Computed values

Within r²SCAN, Rh₃W [P6₃/mmc] is found to have a net magnetic moment μ of 0.00 μB/atom.